Compound	Case	Theory	Remark	Result
elementary step CH<sub>3</sub>C(CH<sub>2</sub>)NH<sub>2</sub>* + * → CH<sub>3</sub>C(CH<sub>2</sub>)NH* + H* on NiSi<sub>2</sub>(111) with Si termination	-	rev-vdW-DF2	this method missed its lab check	activation barrier relative to the adsorbed reactant 0.62 eV; transition-state level on the energy profile, with the gas-phase reactant as zero -0.52 eV
elementary step Ru(PF<sub>3</sub>)<sub>4</sub>* + * → Ru(PF<sub>3</sub>)<sub>3</sub>* + PF<sub>3</sub>* on Al-terminated RuAl(100)	-	optB88-vdW//rev-vdW-DF2	the same calculation in rev-vdW-DF2 missed its lab check	activation barrier relative to the adsorbed reactant 1.03 eV
surface reaction cyclo[C(CCH)CHCHCHCH](ads) → cyclo[C(CCH)CCHCHCH](ads) + H(ads) on CoAl(110) with mixed Al/Co termination	-	r2SCAN+rVV10//rev-vdW-DF2	the same calculation in rev-vdW-DF2 missed its lab check; the slab's lower magnetic state isn't used	activation barrier relative to the adsorbed reactant 0.78 eV
(CH<sub>3</sub>)<sub>3</sub>CNH* → (CH<sub>3</sub>)<sub>3</sub>CN* + H* on the Si-terminated (10-11) surface of hexagonal MoSi<sub>2</sub>	-	RPBE//rev-vdW-DF2	-	activation barrier relative to the adsorbed reactant 0.93 eV
elementary step AlHF<sub>2</sub>* + * → AlF<sub>2</sub>* + H* on Al<sub>3</sub>Ti(110) with Al termination	-	optB88-vdW//rev-vdW-DF2	the same calculation in rev-vdW-DF2 missed its lab check	activation barrier relative to the adsorbed reactant 0.44 eV; transition-state level on the energy profile, with the gas-phase reactant as zero -1.43 eV
reaction Co(acac)2* → Co(CH3C(O)CHC(CH2)O)(acac)* + H* on Co/Si-terminated CoSi(100)	acac: acetylacetonate	r2SCAN+rVV10//rev-vdW-DF2	the same calculation in rev-vdW-DF2 missed its lab check; may be bound too weakly, as this method favours another spin; the slab's lower magnetic state isn't used	activation barrier relative to the adsorbed reactant 0.55 eV; transition-state level on the energy profile, with the gas-phase reactant as zero -2.26 eV
reaction Ti(N(CH3)2)Cp(NH)* → Ti(HN(CH3)2)CpN* on N/Ti-terminated TiN(100)	-	r2SCAN+rVV10//rev-vdW-DF2	the same calculation in rev-vdW-DF2 missed its lab check; further bonds break past the saddle	activation barrier relative to the adsorbed reactant 2.44 eV
BC(a) → B(a) + C(a) bond-breaking step on the Ru(10-15) slab	-	RPBE//rev-vdW-DF2	-	activation barrier relative to the adsorbed reactant 0.98 eV
CHCCHC(a) → CCHCC(a) + H(a) on IrAl(110)-Al/Ir	-	optB88-vdW//rev-vdW-DF2	the same calculation in rev-vdW-DF2 missed its lab check; a much lower path may exist	activation barrier relative to the adsorbed reactant 1.35 eV
MoI<sub>3</sub>(a) → MoI<sub>2</sub>(a) + I(a) on the Mo(321) facet	-	rev-vdW-DF2	this method missed its lab check; a bond is so stretched that an adsorbate may be little more than its pieces	activation barrier relative to the adsorbed reactant 0.05 eV
reaction cyclo[CH(Si)CHCHCHCH]* → (Cp)* + Si* on Si-terminated TaSi2(10-12)	-	rev-vdW-DF2	this method missed its lab check	activation barrier relative to the adsorbed reactant 1.03 eV
AlH<sub>2</sub>I(a) → AlHI(a) + H(a) on NiAl(110)-Al/Ni	-	optB88-vdW//rev-vdW-DF2	the same calculation in rev-vdW-DF2 missed its lab check	activation barrier relative to the adsorbed reactant 0.11 eV; transition-state level on the energy profile, with the gas-phase reactant as zero -1.90 eV
the reaction CH2NH2* → CHNH2* + H* on Sc/Si-terminated ScSi(010) (axes c < a < b)	-	RPBE//rev-vdW-DF2	-	activation barrier relative to the adsorbed reactant 1.75 eV
reaction Mo(HN(CH3)2)(N(CH3)2)(NH)* → Mo(N(CH3)2)(NH)* + HN(CH3)2* on Mo/N-terminated β-Mo2N(001)	-	optB88-vdW//rev-vdW-DF2	the same calculation in rev-vdW-DF2 missed its lab check; the barrier may be too low, as DFT didn't follow the whole path	activation barrier relative to the adsorbed reactant 0.84 eV
the reaction SiCl2F* → SiCl2* + F* on Si-terminated C54-TiSi2(111)	-	optB88-vdW//rev-vdW-DF2	the same calculation in rev-vdW-DF2 missed its lab check	activation barrier relative to the adsorbed reactant 0.46 eV
SiH<sub>2</sub>CH<sub>3</sub>(a) → SiHCH<sub>3</sub>(a) + H(a) on the Ni(111) facet	-	RPBE//rev-vdW-DF2	-	activation barrier relative to the adsorbed reactant 0.02 eV
WOF<sub>3</sub>(a) → WOF<sub>2</sub>(a) + F(a) on the W(110) facet	-	r2SCAN+rVV10//rev-vdW-DF2	the same calculation in rev-vdW-DF2 missed its lab check	activation barrier relative to the adsorbed reactant 0.82 eV
CH<sub>2</sub>CHCHCH<sub>2</sub>(a) → CH<sub>2</sub>CHCHCH(a) + H(a) on the Rh(111) facet	-	RPBE//rev-vdW-DF2	-	activation barrier relative to the adsorbed reactant 0.65 eV; transition-state level on the energy profile, with the gas-phase reactant as zero -0.34 eV
the reaction SiH3CH3* → CH3* + SiH3* on Si-terminated NbSi2(10-12)	-	rev-vdW-DF2	this method missed its lab check	activation barrier relative to the adsorbed reactant 1.22 eV; transition-state level on the energy profile, with the gas-phase reactant as zero 0.37 eV
the reaction CCCHCCF* → CCCHCC* + F* on Al-terminated θ-CuAl2(001)	-	rev-vdW-DF2	this method missed its lab check	activation barrier relative to the adsorbed reactant 0.40 eV
Sc(C<sub>2</sub>H<sub>4</sub>)Cl<sub>2</sub>* dissociation into ScCl<sub>2</sub>* and C<sub>2</sub>H<sub>4</sub>* on the Al/Sc-terminated Al<sub>3</sub>Sc(111) surface	-	RPBE//rev-vdW-DF2	-	activation barrier relative to the adsorbed reactant 0.22 eV
reaction Rh(acac)(CO)2* → Rh(CH3C(O)CC(CH3)O)(CO)2* + H* on Al/Rh-terminated RhAl(110)	acac: acetylacetonate	rev-vdW-DF2	this method missed its lab check; further bonds break past the saddle	activation barrier relative to the adsorbed reactant 0.33 eV; transition-state level on the energy profile, with the gas-phase reactant as zero -2.44 eV
CH<sub>3</sub>CHCH(ads) → CH<sub>3</sub>CCH(ads) + H(ads) on Si-terminated PtSi(011) (axes b < a < c)	-	rev-vdW-DF2	this method missed its lab check	activation barrier relative to the adsorbed reactant 1.45 eV
CH<sub>2</sub>CCH<sub>2</sub>(a) → CH<sub>2</sub>CCH(a) + H(a) on the Ir(111) facet	-	RPBE//rev-vdW-DF2	-	activation barrier relative to the adsorbed reactant 0.47 eV; transition-state level on the energy profile, with the gas-phase reactant as zero -1.10 eV